Fe$_{4}$Co$_{4}$SiGe$_{3}$ (#6) | DFT-PBEsol | electronic density of states near the Fermi level (within about 0.4 eV) 1.034 states/eV per atom | electron spin polarization in an energy window around E$_{F}$ -42.71 % | largest on-site spin moment 2.217 Bohr magnetons